Computed values

| crystal | space group | case | theory | result |
|---|---|---|---|---|
| hexagonal SnTa$_2$ | P6$_3$/mmc, #194 | same cell size and shape as Ta$_2$Al | HSEsol+SOC | lowest ω$_{opt}$(Γ) (< 0 if imaginary) -88.83 cm⁻¹ |
| tetragonal Ni$_5$Pt | P4/mmm, #123 | same cell size and shape as CoNi$_5$ | MACE-MPA-0 (machine-learned potential) | lowest ω$_{opt}$(Γ) (< 0 if imaginary) 91.93 cm⁻¹ |
| InSnSb2 | Cmmm | - | PBEsol | lowest ω$_{opt}$(Γ) (< 0 if imaginary) -26.19 cm⁻¹ |
| ScZnGaAl | Pmmm | - | SevenNet-l3i5 (machine-learned potential) | lowest ω$_{opt}$(Γ) (< 0 if imaginary) 100.3 cm⁻¹ |
| antifluorite Mg$_2$C | - | - | PBEsol | lowest ω$_{opt}$(Γ) (< 0 if imaginary) 375.8 cm⁻¹; direction-averaged optical dielectric constant 8.800; directionally averaged long-wavelength refractive index 2.966; birefringence n$_∥$ − n$_⊥$ relative to the optic axis 0.000 |
| tetragonal Al$_2$CuTi | I-4m2, #119 | - | HSEsol | lowest ω$_{opt}$(Γ) (< 0 if imaginary) 165.7 cm⁻¹ |
| Hg2SeTe | P3m1 | +2.25% uniaxial strain along [1-100] | Stillinger-Weber (force field) | lowest ω$_{opt}$(Γ) (< 0 if imaginary) 27.68 cm⁻¹ |
| hexagonal Ni$_2$Si$_3$ | P6$_3$/mmc, #194 | same cell size and shape as Pt$_2$Si$_3$ | HSE06 | lowest ω$_{opt}$(Γ) (< 0 if imaginary) 44.50 cm⁻¹ |
| monoclinic WCa$_3$O$_6$ | P2$_1$/c, #14 | - | r2SCAN | lowest ω$_{opt}$(Γ) (< 0 if imaginary) 76.76 cm⁻¹; direction-averaged optical dielectric constant 4.044; directionally averaged long-wavelength refractive index 2.011 |
| orthorhombic Ga$_3$InP$_3$As | Amm2, #38 | uniaxial strain ∥ [001]: +0.5% | r2SCAN | lowest ω$_{opt}$(Γ) (< 0 if imaginary) 61.59 cm⁻¹ |
| tetragonal Cu$_4$Nb | I4/m, #87 | - | LDA | lowest ω$_{opt}$(Γ) (< 0 if imaginary) 145.1 cm⁻¹ |
| orthorhombic ZnSrBaGe | Amm2, #38 | - | PET-OMat-S (machine-learned potential) | lowest ω$_{opt}$(Γ) (< 0 if imaginary) 69.86 cm⁻¹ |